InNTi₂ MAX phase, spin-orbit: if heavy | r²SCAN with the coupling to phonons | electronic heat capacity coefficient calculated with r2SCAN, after any correction for spin-orbit interaction: 7.31 mJ/(mol K²)
Fe2Pd5 (space group C2/c), (201) surface | r²SCAN | surface energy σ: 1.58 J m⁻²
Zn3TeSe2 (space group Cc) | HSE06, with r²SCAN's spin-orbit correction | theoretical bandgap of the photodiode absorber: 1.97 eV
YSc2N3 (space group P-3m1) | r²SCAN | phononic thermal conductivity κ_ph parallel to the crystallographic a axis at room temperature from the BTE at the r2SCAN level: 16.39 W/m-K | r2SCAN lattice thermal conductivity κ_L in the b direction at room temperature from the phonon Boltzmann equation: 16.39 W/m-K | lattice thermal conductivity along the c axis at room temperature (BTE, r2SCAN): 14.87 W/m-K | MFP below which phonons contribute 50% of κ_lat at room temperature (r²SCAN, BTE): 39.8 nm | mean κ_lat at room temperature with no phonon–isotope scattering (r2SCAN phonon BTE): 15.89 W/m-K | relative weight of four-phonon processes in the scattering of heat-conducting phonons at room temperature (r2SCAN Boltzmann transport): 5.5 %
tetragonal In₂N₄SnZn (space group I4̄2m) | r²SCAN | theoretical E_gap: 0.11 eV
WZ indium phosphide | HSE06+D3 | magnetization M: 0.00 Bohr magnetons per atom
tetragonal Cs₄NbO₄ (space group I4̄) | rev-vdW-DF2 | magnetization M: 0.00 Bohr magnetons per atom
rhombohedral AlPSi (space group R3m) | r²SCAN | phononic thermal conductivity κ_ph parallel to the crystallographic a axis at room temperature from the BTE at the r2SCAN level: 90.11 W/m-K | r2SCAN lattice thermal conductivity κ_L in the b direction at room temperature from the phonon Boltzmann equation: 90.11 W/m-K | lattice thermal conductivity along the c axis at room temperature (BTE, r2SCAN): 68.81 W/m-K | MFP below which phonons contribute 50% of κ_lat at room temperature (r²SCAN, BTE): 216.9 nm | mean κ_lat at room temperature with no phonon–isotope scattering (r2SCAN phonon BTE): 84.30 W/m-K | relative weight of four-phonon processes in the scattering of heat-conducting phonons at room temperature (r2SCAN Boltzmann transport): 7.3 %
Heusler AlMnRh₂ | Meep, on r²SCAN | contrast for dense lines and spaces on the mask: 94.9 % | mask's best-focus shift between two pitches: 9.7 nm
orthorhombic MoO₆RbSb (space group Ima2) | r²SCAN | formation energy per atom: -1.97 eV atom⁻¹
β-Mg3As2 (space group P-3m1) | r²SCANh | static dielectric constant κ: 21.7
tetragonal Mg₅STe₄ (space group I4̄m2) | r²SCAN+rVV10 | wavenumber of the lowest optical phonon at the Γ point: 41 cm-1 | maximum zone-center phonon frequency with LO-TO splitting: 336 cm-1 | average frequency of the IR-active modes: 258 cm-1
trigonal langasite (space group P3) | HSE | theoretical E_gap: 5.55 eV
orthorhombic Ga₃Nd₂Zn₂ (space group Cmcm) | r²SCAN | G-modulus: 55 GPa | modulus of elasticity in tension: 134 GPa
orthorhombic Nb₂O₁₄S₃ (space group Pna2₁), (011)-oriented surface | r²SCAN+rVV10 | surface energy σ: 0.68 J m⁻²
β-gallium oxide | HSE | theoretical minimum direct band gap: 4.20 eV; vs measured: smallest direct gap 4.9 eV (β, ARPES)
rhombohedral CoFe₇ (space group R3̄m) | r²SCAN | formation energy per atom: -0.06 eV atom⁻¹
trigonal Cu₂PtSc₃ (space group P3̄m1) | r²SCAN | ρ_calc: 7.36 g/cc | decomposition energy ΔE_d (compound minus competing phases): -8 meV/atom | cohesion energy: 4.92 eV atom⁻¹ | D(E_F): 0.54 per eV per atom
rhombohedral KLaTe₂ (space group R3̄m), (101̄4)-oriented surface | r²SCAN | IP: 4.85 eV
trigonal As₂Mg₂Sr (space group P3̄m1) | r²SCAN | formation energy per atom: -1.16 eV atom⁻¹
monoclinic Al₄O₁₅Sr₆Y₂ (space group C2) | r²SCAN | formation energy per atom: -3.35 eV atom⁻¹
monoclinic B₂O₄V (space group C2/c) | r²SCAN+U | mean atomic volume: 8.0 A^3/atom
tetragonal As₂O₆Rh (space group P4₂/mnm) | r²SCAN+DMFT at 600 K, paramagnetic, with an assumed rate for phonons (remark: with mostly assumed scattering) | dc resistivity ρ at T = 600 K (DMFT): 98 μΩ-cm | DMFT Seebeck coefficient at 600 K: -9.6 μV K⁻¹
trigonal BaCa₂P₂ (space group P3̄m1), (0001)-oriented surface | r²SCAN+rVV10 | surface energy σ: 0.68 J m⁻²